Calculated properties

Q: What does PBEsol ΔSCF on r2SCAN geometries give for the complex formed by a B-on-Si substitution and an O interstitial (B_Si–Oᵢ) in beta-silicon nitride (charge -1, atom: N with 1 O at 1.52 Å, 1 B at 1.65 Å and 2 Si at 1.79 to 1.87 Å, 1.5 Å from the defect) (remark: such values missed their lab check)?
A: The N 1s BE shift referenced to the same crystallographic site in the pristine host is 1.43 eV and the N 1s core-level shift with respect to the site-averaged pristine bulk value is 1.53 eV.

Q: What does r2SCAN ΔSCF on r2SCAN+rVV10 geometries give for an N atom (in C12H29N3Ta; bonded to C and Ta) of reacted Ta(NtBu)(NEt2)3 (split into C12H29N3Ta (on Si and Ti) and C4H10N (on Si and Ti)) on clean (001) face of TiSi₂ in the C54 structure (0.64 nm⁻² coverage) (remark: not checked against measurements; the thin slab distorts; the surface is metastable, as it has a lower form; other products may be lower)?
A: The core-level N 1s binding-energy shift (relative to N bonded to C and Ta in gaseous Ta(NtBu)(NEt2)3, after adding the adsorbate-free surface's work function) is -1.25 eV, the initial-state part of the N 1s shift (relative to N bonded to C and Ta in gaseous Ta(NtBu)(NEt2)3, after adding the adsorbate-free surface's work function) is 0.72 eV and the final-state (screening) part of the N 1s shift (relative to N bonded to C and Ta in gaseous Ta(NtBu)(NEt2)3, after adding the adsorbate-free surface's work function) is -1.97 eV.

Task: estimate the PBEsol ΔSCF on r2SCAN+rVV10 geometries result for an N atom (bonded to 2 C and Sn; N-C 1.45 Å, N-Sn 2.04 Å) of intact adsorbed Sn(NMe2)4 on bare Si(100) slab with p(2×2) dimer buckling (0.85 nm⁻² coverage) (remark: not checked against measurements; at best metastable, as a reacted form is lower).
Answer: N 1s binding energy shift with respect to N bound to 2 C and one Sn in gas-phase TDMASn -0.20 eV

Task: estimate the PBEsol ΔSCF on HSE06 geometries result for an N atom (bonded to 2 Si at 1.63 Å with an angle of 116°; 0.0 Å from the defect's centre; 3.8 Å into the amorphous Si4O5N2 from the interface) at an N dangling bond (backed by two Si) (charge -1; 3.8 Å into the amorphous Si4O5N2 from the interface) in a stack of Si4O5N2 on Si(001) (remark: atoms' shifts narrowly missed their lab check; one small model of the interface).
Answer: N 1s binding energy shift relative to the average inside the defect-free amorphous Si₄O₅N₂ -3.25 eV, initial-state term of the N 1s XPS chemical shift, measured from the mean peak position within the amorphous Si₄O₅N₂ layer of the model without the defect -2.90 eV and final-state contribution to the N 1s core-level shift relative to the mean line inside defect-free amorphous Si₄O₅N₂ -0.35 eV

Task: estimate the RPBE ΔSCF on r2SCAN+rVV10 geometries result for an N atom (in C4H12N2Ti; bonded to 2 C and Ti) of the adsorbed product of the step Ti(NMe2)3* → Ti(NMe2)2* + NMe2* (earlier: Ti(NMe2)4 dissociates at its bond to NMe2) on bare Ru(0001) (coverage 0.99 per nm²) (remark: not checked against measurements; the product may have lower forms; the hole is probably overscreened in this small cell).
Answer: N 1s core-electron binding energy shift (ΔCEBE) referenced to N attached to 2 C and one Ti in gaseous Ti(N(CH3)2)4 after addition of the work function of the surface without adsorbates -0.16 eV

Q: What does PBEsol ΔSCF on HSE06 geometries give for an N atom (bonded to 4 Si at 1.79 to 1.97 Å; 1.9 Å into the amorphous Si3N4 from the interface) in a stack of Si₃N₄-covered Si(001) (remark: atoms' shifts narrowly missed their lab check; one small model of the interface)?
A: The N 1s core-level shift with respect to the mean binding energy in the a-Si₃N₄ interior is 1.23 eV, the initial-state N 1s CLS (vs. a-Si₃N₄ interior average) is 1.75 eV and the N 1s final-state shift vs. the mean BE inside the a-Si₃N₄ layer is -0.52 eV.

Q: What does HSE06 ΔSCF on r2SCAN+rVV10 geometries give for an N atom (in a molecule with no bond to the surface; bonded to 3 C; accepting an H bond from O) of intact adsorbed NMe3 on amorphous SiO₂ with 4.1 OH groups/nm² (0.69 nm⁻² coverage) (remark: not checked against measurements; one small patch, and a learned potential made the glass; the surface is metastable, as it has a lower form; at best metastable, as a reacted form is lower)?
A: The core-level N 1s binding-energy shift (relative to N bonded to 3 C in gaseous NMe3) is 1.18 eV.

Q: What does RPBE ΔSCF on r2SCAN+rVV10 geometries give for an N atom (in C6H18N3Ti; bonded to 2 C and Ti; one of 2 alike) of the adsorbed product of the step Ti(NMe2)4 → Ti(NMe2)3* + NMe2* on Mo(110)-(2×1)-O (θ = 1/2, 3-fold hollow sites) (0.89 nm⁻² coverage) (remark: not checked against measurements; the product may have lower forms)?
A: The N 1s core-electron binding energy shift (ΔCEBE) referenced to N attached to 2 C and one Ti in gaseous Ti(N(CH3)2)4 after addition of the work function of the surface without adsorbates is -0.05 eV.

Q: What does HSE06 ΔSCF on r2SCAN+rVV10 geometries give for an N atom (bonded to 2 N, and to Hf of the surface) of intact adsorbed benzotriazole on amorphous HfO2 with 6.7 OH per nm² (coverage 0.84 per nm²) (remark: not checked against measurements; one small patch, and a learned potential made the glass; less sure, as electrons probably drifted into a level that the hole pulls down)?
A: The core-level N 1s binding-energy shift (relative to N bonded to 2 N in gaseous benzotriazole) is -0.58 eV.

Q: What does PBEsol ΔSCF on r2SCAN+rVV10 geometries give for an N atom (bonded to 2 H and C, and to Mg of the surface) of intact adsorbed aniline on bare MgO(100) (coverage 0.71 per nm²) (remark: not checked against measurements)?
A: The N 1s XPS chemical shift vs. N bonded to 2 H and C in gas-phase aniline (C6H5NH2) is -0.20 eV.

Q: What does r2SCAN ΔSCF on HSE06 geometries give for an N atom (bonded to 1 H at 1.02 Å, 2 Si at 1.82 Å and 1 Ga at 2.01 Å; bonded to the added H; 1.2 Å into the amorphous Si3N4 from the interface at the metal face (0001) of Al0.25Ga0.75N) at interstitial H (charge +1; 1.5 Å into the amorphous Si3N4 from the interface at the metal face (0001) of Al0.25Ga0.75N) in a stack of polar-oriented Al₀.₂₅Ga₀.₇₅N with Si₃N₄ overlayers (remark: atoms' shifts narrowly missed their lab check; one small model of the interface; includes this model's interface dipole)?
A: The N 1s XPS chemical shift relative to the average binding energy inside defect-free Al₀.₂₅Ga₀.₇₅N is 2.26 eV.

Q: What does PBEsol ΔSCF on r2SCAN+rVV10 geometries give for an N atom (in C6H18HfN3; bonded to 2 C and Hf) of the adsorbed product of the step Hf(NMe2)4 → Hf(NMe2)3* + NMe2* on bare monoclinic ZrO2(-111) (coverage 0.75 per nm²) (remark: not checked against measurements; the product may have lower forms)?
A: The N 1s XPS peak shift in binding energy, with N bonded to 2 C and one Hf in vapor-phase Hf(NMe2)4 set to zero is -0.18 eV.

Task: estimate the PBEsol ΔSCF on r2SCAN geometries result for an O interstitial (Oᵢ) in wurtzite aluminum nitride (No. 186) (charge 0, atom: N with 1 O at 1.47 Å and 3 Al at 1.84 to 2.00 Å, 1.5 Å from the defect) (remark: such values missed their lab check).
Answer: change in nitrogen 1s binding energy from its perfect-crystal value 1.34 eV

Task: estimate the r2SCAN ΔSCF on r2SCAN+rVV10 geometries result for an N atom (bonded to O and Co, and to Ni and Al of the surface) of intact adsorbed Co(CO)3(NO) on bare NiAl(110) (coverage 1.08 per nm²) (remark: not checked against measurements).
Answer: N 1s CLS with the bare substrate's work function added, vs. gaseous Co(CO)₃(NO) (N site bonded to O and Co) -5.51 eV, initial-state part of the N 1s shift (relative to N bonded to O and Co in gaseous Co(CO)3(NO), after adding the adsorbate-free surface's work function) -2.51 eV and final-state (screening) part of the N 1s shift (relative to N bonded to O and Co in gaseous Co(CO)3(NO), after adding the adsorbate-free surface's work function) -3.00 eV

Task: estimate the RPBE ΔSCF on r2SCAN+rVV10 geometries result for an N atom (in C5H16NSi2; bonded to H and 2 Si, and to W of the surface) of reacted SiMe3(NHSiMe3) (split into C5H16NSi2 (on W) and CH3 (on W)) on bare W(110) (coverage 0.88 per nm²) (remark: not checked against measurements; other products may be lower).
Answer: core-level N 1s binding-energy shift (relative to N bonded to H and 2 Si in gaseous SiMe3(NHSiMe3), after adding the adsorbate-free surface's work function) -0.07 eV

Q: What does PBEsol ΔSCF on r2SCAN geometries give for F on O's site next to N on O's site in Si2N2O (Cmc21) (charge 0, atom: N with 2 Si at 1.62 Å, part of the defect) (remark: such values missed their lab check)?
A: The change in nitrogen 1s binding energy from its perfect-crystal value is -2.60 eV.

Q: What does r2SCAN ΔSCF on r2SCAN+rVV10 geometries give for an N atom (bonded to 2 H, and to Ti of the surface) of intact adsorbed NH2 on pristine TiN (100) facet (0.86 nm⁻² coverage) (remark: not checked against measurements; the hole is probably overscreened in this small cell)?
A: The E_B(N 1s) + Φ(adsorbate-free surface) − E_B(N 1s of N bonded to 3 H in gas-phase NH₃) is -5.14 eV and the core-hole screening part of ΔE_B(N 1s) relative to N coordinated by 3 H in NH₃(g), with the adsorbate-free work function Φ added is -4.00 eV.

Q: What does PBEsol ΔSCF on r2SCAN+rVV10 geometries give for an N atom (in C10H30N5Ta; bonded to 2 C and Ta, and to Ga of the surface; one of 2 alike) of reacted Ta(NMe2)5 (split into C8H24N4Ta (on Ga and O) and C2H6N (on Ga)) on bare amorphous InGaZnO4 (coverage 0.86 per nm²) (remark: not checked against measurements; one small patch, and a learned potential made the glass; other products may be lower)?
A: The core-level N 1s binding-energy shift (relative to N bonded to 2 C and Ta in gaseous Ta(NMe2)5, the mean over its unlike such atoms) is 1.28 eV.

Task: estimate the LAK ΔSCF on r2SCAN geometries result for an N atom (bonded to 5 Ti at 2.09 to 2.15 Å and 1 La at 2.84 Å; bonded to the added La; in the electrode's outer plane) at La on Hf's site (2.8 Å into the monoclinic HfO2(010) from the electrode's outer plane) in a stack of (010)-oriented monoclinic HfO₂ between two (001)-oriented TiN electrodes (remark: atoms' shifts narrowly missed their lab check; one small model of the interface; the stack has a lower, rebuilt form).
Answer: change in the same atom's N 1s binding energy on introducing the defect -0.03 eV

Q: What does HSE06 ΔSCF on r2SCAN geometries give for an In-on-Ga substitution (In_Ga) in wurtzite gallium(III) nitride (charge 0, atom: N with 3 Ga at 1.93 Å and 1 In at 2.11 Å, 2.1 Å from the defect) (remark: such values missed their lab check)?
A: The change in nitrogen 1s binding energy from its perfect-crystal value is -0.16 eV.

Task: estimate the RPBE ΔSCF on r2SCAN+rVV10 geometries result for an N atom (bonded to 2 H and C, and to Si of the surface) of intact adsorbed aniline on bare CoSi2(111), ending in a Si-Co-Si trilayer (coverage 0.91 per nm²) (remark: not checked against measurements).
Answer: core-level N 1s binding-energy shift (relative to N bonded to 2 H and C in gaseous aniline, after adding the adsorbate-free surface's work function) 0.81 eV

Q: What does r2SCAN ΔSCF on r2SCAN+rVV10 geometries give for an N atom (bonded to 2 H and C, and to Rh of the surface) of intact adsorbed aniline on clean Rh(111) (1.01 nm⁻² coverage) (remark: not checked against measurements)?
A: The core-level N 1s binding-energy shift (relative to N bonded to 2 H and C in gaseous aniline, after adding the adsorbate-free surface's work function) is 0.14 eV, the initial-state part of the N 1s shift (relative to N bonded to 2 H and C in gaseous aniline, after adding the adsorbate-free surface's work function) is 3.01 eV and the final-state (screening) part of the N 1s shift (relative to N bonded to 2 H and C in gaseous aniline, after adding the adsorbate-free surface's work function) is -2.87 eV.

Q: What does HSE06 ΔSCF on r2SCAN+rVV10 geometries give for an N atom (bonded to 2 H and N, and to Al of the surface) of intact adsorbed N2H4 on amorphous Al₂O₃ surface with F at an areal density of 7.2 atoms/nm² (0.90 nm⁻² coverage) (remark: not checked against measurements; one small patch, and a learned potential made the glass; the surface is metastable, as it has a lower form)?
A: The ΔE_B(N 1s) relative to N coordinated by 2 H and one N in N₂H₄ gas is 2.41 eV.

Task: estimate the PBEsol ΔSCF on r2SCAN geometries result for the complex formed by a N-on-C substitution and a vacant C site (N_C–Va_C) in 4H-silicon carbide (4H polytype, charge +1, on the C site with 4 Si at 1.89 Å and the C site with 4 Si at 1.88 to 1.90 Å, atom: N with 4 Si at 1.88 to 1.90 Å, part of the defect) (remark: such values missed their lab check).
Answer: N 1s BE shift referenced to the nitrogen-on-carbon defect with charge +1 -0.21 eV